Ni1 Rh5 S8 (No. 119), neutral Ni antisite on the S site (next to 1 Ni and 3 Rh), 28 atoms per supercell / HSE / average DOS within approximately ±0.4 eV of the Fermi level: 0.420 states/eV per atom
Al12 Co1 Ni3 Ta8 (No. 166) / BEEF-vdW / average DOS within approximately ±0.4 eV of the Fermi level: 0.637 states/eV per atom / E_mix (ref. Ta2NiAl3 and Ta2CoAl3, both R-3m): 0.745 meV/atom
Cd1 Dy1 Ni4 (No. 216), Er substituting for Dy, sublattice concentration 1/4 / GGA-PBEsol (remark: not the ground state) / average DOS within approximately ±0.4 eV of the Fermi level: 1.668 states/eV per atom / degree of spin polarisation around EF: -55.15 % / total spin moment per cell: 18.76 Bohr magnetons / largest on-site spin moment: 4.836 Bohr magnetons
S5 Se3 Ta1 W3 (No. 1) / HSE06+D3(BJ) / average DOS within approximately ±0.4 eV of the Fermi level: 0.189 states/eV per atom
Hf1 Mo1 N2 (No. 187), neutral N antisite on the Mo site, 32 atoms per supercell / r²SCAN / average DOS within approximately ±0.4 eV of the Fermi level: 0.368 states/eV per atom
Sc3Si5 (P1), neutral Si vacancy (3-fold site), 32-atom cell / r²SCAN / average DOS within approximately ±0.4 eV of the Fermi level: 0.372 states/eV per atom
Ir5 Nb1 Ta3 (No. 44) / HSE (remark: doubtful: the cells may differ in a second way, such as a distortion that only some of them made, so their differences needn't come from the stated change) / average DOS within approximately ±0.4 eV of the Fermi level: 0.346 states/eV per atom / E_mix (ref. Ta4Ir5 and Nb4Ir5, both I4/mmm): -11.65 meV/atom
Al12 V1 (No. 204), Hg substituting for Al, sublattice concentration 1/24 / LDA / average DOS within approximately ±0.4 eV of the Fermi level: 0.538 states/eV per atom
Ta4Mo2ZnGa3 (Amm2) / SG4 / average DOS within approximately ±0.4 eV of the Fermi level: 0.327 states/eV per atom
Si1 Ta2 (No. 140), Fe substituting for Si, sublattice concentration 1/8 / vdW-DF / average DOS within approximately ±0.4 eV of the Fermi level: 0.594 states/eV per atom
Ge3 Nb2 Si3 Ti1 (No. 5) / GGA-PBEsol / average DOS within approximately ±0.4 eV of the Fermi level: 0.304 states/eV per atom / Voigt–Reuss–Hill shear modulus: 128.9 GPa / aggregate Young's modulus Y (VRH): 305.8 GPa / highest phonon frequency at q = 0 for the cell used in the calculation: 358.0 cm⁻¹ / E_mix (ref. TiNb2Ge6 and TiNb2Si6, both C222): 20.48 meV/atom / Poisson's ratio (Hill): 0.186
C2 Hf1 Ta3 (No. 194) / HSE / average DOS within approximately ±0.4 eV of the Fermi level: 0.454 states/eV per atom